Simulation summary

gas-phase reaction Ni(EtCp)2 → Ni(cyclo[C(CH2)CHCHCHCH])(EtCp) + CH3 | rev-vdW-DF2//PBE0-D3(BJ) (remark: not checked against measurements) | heat of reaction, ΔH, at 298 K 242.1 kJ/mol
amorphous indium gallium zinc oxide with an atomic ratio of In:Ga:Zn = 3:1:1, O atom (bonded to 2 In and 2 Zn at 1.96 to 2.23 Å), quenched, defect-free, sample ID 2 | LAK on r²SCAN geometries (remark: such values missed their lab check; a learned potential made the glass) | C_Q (e²qQ/h) of ¹⁷O 2.77 MHz
decomposition of chemisorbed or physisorbed CH3CHC to surface-bound CH2CHC and H on Al/Sc-terminated Al3Sc(111) | optB88-vdW//rev-vdW-DF2 (remark: not checked against measurements) | ΔE of reaction with adsorbates at infinite separation 0.25 eV
dissociative electron capture by SiCl(NCO) in the gas phase giving SiCl + NCO⁻ | r²SCAN-D4//ωB97X-D3(BJ) (remark: not checked against measurements) | thermodynamic threshold energy at 0 K 1.27 eV
monoclinic hafnium dioxide, chromium-on-hafnium substitution, charge -2, spin 2, about C1 symmetry, nucleus: O with 3 Hf at 2.06 to 2.15 Å, 2.71 Å from the atom with the most spin | DD-PBE0 on HSE06 geometries | ¹⁷O hyperfine coupling (Axx + Ayy + Azz)/3 -5.02 MHz | axial component of the ¹⁷O hyperfine tensor, (A∥ − A_iso)/2 -0.79 MHz | net unpaired spin inside the atomic Voronoi polyhedron 0.024 electrons
Si-terminated (0001) surface of 4H-SiC with one hydrogen atom adsorbed on each terminal Si, O atom (in H3O4Ru; bonded to H and Ru, and to Si of the surface; O-Ru 2.14 Å, O-surface Si 1.76 Å; one of 2 alike) of reacted RuO4 (split into ORu (on C and Si) and 3 × OH (with H from the slab, on Si)), adsorbed at a surface density of 1.02 × 10¹⁴ per cm² | PBEsol ΔSCF on r²SCAN+rVV10 geometries (remark: not checked against measurements; other products may be lower) | O 1s core-level shift (CLS) from the line of O bound to Ru in gas-phase RuO4 -2.38 eV
β-phase Ga2O3(-201) with an amorphous SiO2 overlayer, O atom (bonded to 2 Si at 1.60 to 1.61 Å with an angle of 139°; 5.6 Å into the amorphous SiO2 from the interface) in a stack | r²SCAN ΔSCF on HSE06 geometries (remark: atoms' shifts narrowly missed their lab check; one small model of the interface; includes this model's interface dipole) | ΔBE of O 1s (reference: mean line inside β-Ga2O3) 1.47 eV
AlN, layered hexagonal, buckling suppressed by constraint, cation-site dopants B (16.7%) and Y (16.7%), zero external stress, random alloy modelled by one Al32B8Y8N48 SQS | HSE06 on r²SCAN+rVV10 geometries (remark: not checked against measurements) | VBM position with the wurtzite VBM as zero, anion-aligned 0.24 eV | ΔEc relative to wurtzite (anion-aligned) -0.14 eV
N vacancy near the pseudomorphic Al0.25Ga0.75N/GaN(0001) interface, 3.5 Å into the Al0.25Ga0.75N from interface 1, the Ga-face (0001) of GaN against Al0.25Ga0.75N, site bonded to 1 Al + 3 Ga | HSE06 (remark: one site in one model; one charge is only metastable; this method missed its lab check) | optical (vertical) defect level for charge 0 → -1, referenced to the valence band edge of GaN 3.94 eV | E_relax after vertical transition (0 → -1) 0.55 eV | optical (vertical) defect level for charge -1 → 0, referenced to the valence band edge of GaN 2.63 eV | E_relax after vertical transition (-1 → 0) 0.76 eV | offset ΔQ of the potential energy minima in the configuration coordinate diagram, 0/-1 2.8 amu^½ Å
surface reaction CH2CCH(a) → CH2(a) + CHC(a) over Si-terminated IrSi(011) (axes b < a < c) | RPBE//rev-vdW-DF2 | reaction barrier measured from the adsorbed reactant 1.31 eV
elementary step Si2H6_ad → 2 SiH3_ad on Si-terminated TaSi2(10-12) | optB88-vdW//rev-vdW-DF2 (remark: the same calculation in rev-vdW-DF2 missed its lab check; an adsorbate has partly split; it probably has a faster way to split; no saddle, as the path falls straight to the products) | activation energy along the proposed path, from the adsorbed reactant 0.30 eV
Cu2O(100) model of the Cu native oxide, with 5.6 bridging OH sites per nm², reaction [C4H10O3P]* + Ru(tmm)(CO)3 → [C4H10O3P]Ru(tmm)(CO)2* + CO (Ru(tmm)(CO)3 = tricarbonyl(trimethylenemethane)ruthenium) at a full inhibitor layer of butylphosphonic acid (bound by BuPO3H2 + OH* → PC4H10O3* + H2O; 5.6 per nm²), less one molecule per cell,, 1.43 nm² supercell | r²SCAN+rVV10 (remark: not checked against measurements; from a constrained structure, not a true saddle; other bonds change too; the reference layer relaxed to a lower form) | ETS relative to the separated reactants 3.94 eV | transition-state energy relative to the adsorbed state 4.57 eV
clean β-Si3N4(0001) surface, C atom (bonded to 2 H, C and S) of intact adsorbed EtSH, adsorbed at a surface density of 0.67 × 10¹⁴ per cm² | r²SCAN on r²SCAN+rVV10 geometries (remark: the surface is metastable, as it has a lower form; at best metastable, as a reacted form is lower) | Bader atomic charge q(C) in the electronic ground state -0.09 e | q_Bader(C) with the core hole (hole charge included) -1.06 e | core-hole-induced increase in the adsorbate's Bader electron count (overestimates CT) 0.24
water-solvated C7H6O2, singlet, protonated at carboxyl O; ligand, in any protonation state: benzoate | ωB97M-V/SMD//B3LYP-D4 with no outer waters | energy of the highest occupied molecular orbital -9.615 eV | E_LUMO (possibly a diffuse state) 0.412 eV | solvation energy ΔE_solv in implicit solvent -26.5 kJ/mol | magnitude of the dipole moment 3.24 D
reaction TiBr4(g) + 7/2 [AlCl3]2(g) + 13/2 H2(g) → Al3Ti(s) + 4 AlBrCl2(g) + 13 HCl(g) | RPBE//rev-vdW-DF2 (remark: this method missed its lab check, putting depositions too far uphill) | ZPE-uncorrected reaction energy (electronic energies only) 15.05 eV | ΔG_rxn (200 °C, each gas at 1 bar) 10.38 eV | ΔG_rxn (300 °C, each gas at 1 bar) 9.44 eV | ΔG_rxn (400 °C, each gas at 1 bar) 8.52 eV
ZrH3 + H⁻ channel of DEA to gaseous ZrH4 | r²SCAN-D4//ωB97X-D3(BJ) (remark: not checked against measurements) | thermodynamic threshold energy at 0 K 2.30 eV
Mo(CO)6 adsorbed on amorphous SiO2 with 2.1 OSiMe3 and 2.1 OH per nm², coverage 0.69 per nm², intact | RPBE-D3//r²SCAN+rVV10 (remark: not checked against measurements; one small patch, and a learned potential made the glass; the surface is metastable, as it has a lower form) | binding energy to the surface (negative if bound) -0.65 eV
gaseous ZnMe(OSiMe3)⁺, doublet, cation of: methyl(trimethylsiloxo)zinc | ωB97X-D3(BJ) | Zn Hirshfeld charge 0.63 e | net Hirshfeld charge on the Me ligand -0.11 e | Hirshfeld charge on the trimethylsiloxo ligand 0.48 e | net Hirshfeld spin population at the Zn site 0.01 | sum of Hirshfeld atomic spin populations over the methyl ligand 0.00 | Hirshfeld spin population on the trimethylsiloxo ligand 1
HF-mediated Si–N bond cleavage in the Si(NH2)3-NHSiF3 cluster model of SiN_x in water, 3 additional explicit water molecules, 1 M etchant, associative mechanism | ωB97M-V/SMD//B3LYP-D4 (remark: this method missed its lab check) | ΔG of the reactant complex vs. separated reactants (25 °C) 8.7 kJ/mol | Gibbs free energy change at 25 °C from the separated reactants to transition state 1 (Si-F bond-forming step) 17.5 kJ/mol | Gibbs energy change from the separated reactants to the first intermediate (adduct) at 25 °C -55.2 kJ/mol | Gibbs free energy change from the separated reactants to the second intermediate, an adduct, at 25 °C -13.1 kJ/mol | Gibbs free energy of TS3 (Si–O bond formation with H transfer) relative to the separated reactants at 25 °C 31.7 kJ/mol | Int3 adduct free energy vs. free reactants (25 °C) -62.5 kJ/mol
amorphous In-Ga-O with In:Ga = 3:1, Ga atom (bonded to 5 O; 3.28 Å from the defect) at interstitial H (charge -1; as a hydroxyl; nearest metals In at 2.7 Å, In at 2.7 Å, In at 2.7 Å, Ga at 2.8 Å and In at 3.2 Å) | LAK on r²SCAN geometries (remark: such values missed their lab check; a learned potential made the glass; metals trap two of the electrons, and in HSE06 such forms are almost never as stable as charge +1; includes a lasting rearrangement of the glass) | ⁷¹Ga C_Q -19.7 MHz
amorphous HfO2 with one added Ru atom, q = +1, average of the lowest-energy sites of the cells | r2SCAN (remark: this method missed its lab check; a learned potential made the glass) | nearest-neighbor distance of Ru 2.05 Å
unsupported 6-cation-layer Hf0.5Zr0.5O2 (010) slab cleaved from the monoclinic P21/c phase, alternating Hf/Zr layers, coverage of 2 H2O per 27 Å² surface cell on each side | r²SCAN+rVV10 (remark: not checked against measurements) | effective co-ordination number of cation layer 1, counting inwards from each face and averaging the two 6.9 | effective co-ordination number of cation layer 2, counting inwards from each face and averaging the two 6.7 | effective co-ordination number of cation layer 3, counting inwards from each face and averaging the two 6.8
δ-ZnCl2(100) surface, reaction Zn(py)* + 2 Cl* → Zn vacancy + ZnCl2(py)(g) (py = pyridine) at a top Zn atom (originally bonded to 4 Cl), 1.82 nm² surface cell | rev-vdW-DF2//r²SCAN+rVV10 (remark: not checked against measurements) | etch product desorption energy 1.98 eV
molybdenum [Im-3m], molybdenum vacancy at the screw dislocation with b = 1/2⟨111⟩, dislocation with b = 1/2⟨111⟩ lying along ⟨111⟩, defect–image distance 8.1 Å along the line | PBEsol | separation between the most favourable binding site and the centre of the dislocation core 1.6 Å | ΔV/V (Voronoi) of its most favorable site in the clean core 3.3 %